Calculated properties

crystal, theory, remark, result
interface between Ga3V and amorphous HfSiO4, DFT-r2SCAN, a learned potential made the glass; this method failed a lab check: effective work function on HfO₂, effective work function (EWF) 4.144 eV
interface between largely disordered IrSr and amorphous Al2O3, DFT-r2SCAN, a learned potential made the glass; this method failed its lab check, effective work function (EWF) 3.254 eV
interface between Mg3Ru and amorphous SiO2, DFT-r2SCAN, a learned potential made the glass, effective work function (EWF) 3.300 eV; electrode work function (WF) after interface cleavage 3.195 eV
crystalline Nb3Ti on amorphous Al2O3 with 4.5 O/nm² between them, DFT-r2SCAN, a learned potential made the glass; this method failed its lab check, effective work function (EWF) 4.083 eV
"interface between largely disordered AlNi and amorphous ZrO2, with 7 O/nm² at the interface", DFT-r2SCAN, a learned potential made the glass; this method failed its lab check, effective work function (EWF) 3.828 eV
"interface between crystalline Cr3Ir and amorphous Al2O3, with 7 O/nm² at the interface", DFT-r2SCAN, a learned potential made the glass; this method failed its lab check, effective work function (EWF) 5.394 eV
"interface between crystalline MoW and amorphous ZrO2, with 2 O/nm² at the interface", DFT-r2SCAN, a learned potential made the glass; this method failed its lab check, effective work function (EWF) 4.058 eV
interface between BaNb and amorphous HfO2, DFT-r2SCAN, a learned potential made the glass; this method failed a lab check: effective work function on HfO₂, effective work function (EWF) 3.242 eV
Lu3Cd on amorphous Al2O3, DFT-r2SCAN, a learned potential made the glass; this method failed a lab check: effective work function on HfO₂, effective work function (EWF) 3.450 eV
crystalline MoZrN2 on amorphous HfO2, DFT-r2SCAN, a learned potential made the glass; this method failed its lab check, effective work function (EWF) 3.592 eV
OsRu on amorphous ZrO2, DFT-r2SCAN, a learned potential made the glass; this method failed a lab check: effective work function on HfO₂, effective work function (EWF) 4.513 eV
crystalline HfTa on amorphous HfO2 with 2 O/nm² between them, DFT-r2SCAN, a learned potential made the glass; this method failed its lab check, effective work function (EWF) 3.666 eV
largely disordered Sr3Mo on amorphous HfSiO4 with 7 O/nm² between them, DFT-r2SCAN, a learned potential made the glass; this method failed its lab check, effective work function (EWF) 3.557 eV
interface between crystalline V3Nb and amorphous Al2O3, DFT-r2SCAN, a learned potential made the glass; this method failed its lab check, effective work function (EWF) 3.925 eV
interface between Hf3Zr and amorphous Al2O3, DFT-r2SCAN, a learned potential made the glass; this method failed a lab check: effective work function on HfO₂, effective work function (EWF) 3.600 eV
interface between Cd3Mo and amorphous Al2O3, DFT-r2SCAN, a learned potential made the glass; this method failed a lab check: effective work function on HfO₂, effective work function (EWF) 3.862 eV
"interface between crystalline ScTiN2 and amorphous HfO2, with 4.5 O/nm² at the interface", DFT-r2SCAN, a learned potential made the glass; this method failed its lab check, effective work function (EWF) 5.061 eV
"interface between largely disordered AlZr and amorphous Al2O3, with 7 O/nm² at the interface", DFT-r2SCAN, a learned potential made the glass; this method failed its lab check, effective work function (EWF) 3.685 eV
interface between Sr3W and amorphous HfO2, DFT-r2SCAN, a learned potential made the glass; this method failed a lab check: effective work function on HfO₂, effective work function (EWF) 3.285 eV
"interface between crystalline NbTi and amorphous ZrO2, with 2 O/nm² at the interface", DFT-r2SCAN, a learned potential made the glass; this method failed its lab check, effective work function (EWF) 3.450 eV
interface between Ir3W and amorphous Al2O3, DFT-r2SCAN, a learned potential made the glass; this method failed a lab check: effective work function on HfO₂, effective work function (EWF) 4.689 eV
"interface between crystalline Cu3Ru and amorphous Al2O3, with 2 O/nm² at the interface", DFT-r2SCAN, a learned potential made the glass; this method failed its lab check, effective work function (EWF) 5.330 eV
interface between Zr3Pd and amorphous Al2O3, DFT-r2SCAN, a learned potential made the glass; this method failed a lab check: effective work function on HfO₂, effective work function (EWF) 3.867 eV
"interface between crystalline HfTi and amorphous HfO2, with 4.5 O/nm² at the interface", DFT-r2SCAN, a learned potential made the glass; this method failed its lab check, effective work function (EWF) 3.637 eV